Computed values

At the G0W0 from r²SCAN level, LiSnN in P3m1 (start: r²SCAN) shows a minimum direct band gap E_g (G0W0 on r2SCAN) of 2.37 eV and an energy of the minimum direct gap above E_g in r²SCAN-based G₀W₀ of 0.85 eV.
At the G0W0 from r²SCAN level, Hf2SnO6 in Pbcn (start: r²SCAN) shows a minimum direct band gap E_g (G0W0 on r2SCAN) of 6.11 eV and an energy of the minimum direct gap above E_g in r²SCAN-based G₀W₀ of 0.00 eV.
According to G0W0 from r²SCAN, Fr3AlCl6 in P42/m (start: r²SCAN) has a minimum direct band gap E_g (G0W0 on r2SCAN) of 7.36 eV and an energy of the minimum direct gap above E_g in r²SCAN-based G₀W₀ of 0.02 eV.
According to G0W0 from r²SCAN, Sr3MoO6 in P21/c (start: r²SCAN) has a minimum direct band gap E_g (G0W0 on r2SCAN) of 4.30 eV and an energy of the minimum direct gap above E_g in r²SCAN-based G₀W₀ of 0.17 eV.
At the G0W0 from r²SCAN level, Be2B2O5 in P21 (start: r²SCAN) shows a minimum direct band gap E_g (G0W0 on r2SCAN) of 12.01 eV and an energy of the minimum direct gap above E_g in r²SCAN-based G₀W₀ of 0.42 eV.
According to G0W0 from r²SCAN, α-anhydrous beryllium sulfate has a minimum direct band gap E_g (G0W0 on r2SCAN) of 11.30 eV and an energy of the minimum direct gap above E_g in r²SCAN-based G₀W₀ of 0.22 eV.
At the G0W0 from r²SCAN level, LiHSO4 (lithium bisulfate) in P1 shows a minimum direct band gap E_g (G0W0 on r2SCAN) of 10.25 eV and an energy of the minimum direct gap above E_g in r²SCAN-based G₀W₀ of 0.47 eV.
At the G0W0 from r²SCAN level, Li3As in P63/mmc shows a minimum direct band gap E_g (G0W0 on r2SCAN) of 3.01 eV and an energy of the minimum direct gap above E_g in r²SCAN-based G₀W₀ of 1.24 eV.
According to G0W0 from r²SCAN, Cs3LiSn4 in P-4m2 (start: r²SCAN) has a minimum direct band gap E_g (G0W0 on r2SCAN) of 1.19 eV and an energy of the minimum direct gap above E_g in r²SCAN-based G₀W₀ of 0.17 eV.
According to G0W0 from r²SCAN, NaSr2NI2 in P-3m1 (start: r²SCAN) has a minimum direct band gap E_g (G0W0 on r2SCAN) of 3.23 eV and an energy of the minimum direct gap above E_g in r²SCAN-based G₀W₀ of 0.27 eV.
According to G0W0 from r²SCAN, orthorhombic thallium monoiodide (start: r²SCAN) has a minimum direct band gap E_g (G0W0 on r2SCAN) of 3.25 eV and an energy of the minimum direct gap above E_g in r²SCAN-based G₀W₀ of 0.00 eV. When it is measured, the band gap is 2.8 eV.
According to G0W0 from r²SCAN, RbCaAlF6 in F-43m (start: r²SCAN) has a minimum direct band gap E_g (G0W0 on r2SCAN) of 12.19 eV and an energy of the minimum direct gap above E_g in r²SCAN-based G₀W₀ of 0.00 eV.